Crystal; Symmetry; Case; Functional; Result
Rh₂Zn₇; P3̄1m, no. 162; -; DFT (PBEsol); "softest optical mode frequency at q = 0 (negative if unstable) 77.14 cm-1; phonon-limited in-plane resistivity ρab at 300 K 23.95 μΩ·cm; phonon contribution to the c-axis resistivity at 300 K 20.26 μΩ·cm; λ 0.624; electron mean free path (EMFP) at 300 K 5.078 nm"
SnPdSc; F4̄3m, no. 216; in the ScNiSn lattice; DFT (r2SCAN); calculated band gap 0.00 eV
ordered Sn₀.₁Ge₀.₃Si₀.₆; R3m, no. 160; -; DFT (PBEsol); B0 77 GPa
ordered Zr₀.₂₅Ti₀.₇₅S₂; R3̄m, no. 166; -; DFT (r2SCAN); volume per atom 20.7 Å^3/atom
SnHfO₄; P2/c, no. 13; -; PET-OMAD-S (machine-learned potential); B0 168 GPa
ordered In₀.₈Ga₀.₂P; I4̄, no. 82; uniaxially strained by -4.5% along [100]; MACE-MPA-0 (machine-learned potential); volume per atom 25.1 Å^3/atom
Al2Ga2P2AsSb; Pmm2; -; DFT (PBEsol); "vL (polycrystal) 5.547 km s⁻¹; transverse sound velocity vt of the polycrystalline aggregate 3.156 km s⁻¹; θD from elastic constants 368.0 K"
Ti3Si5; P-62m; -; DFT (PBEsol); calculated band gap 0.00 eV